First-principles data

Compound, Symmetry, Method, Formation energy per atom [eV atom⁻¹]
Zn₂SrN₂, P-3m1, r2SCANh, -0.43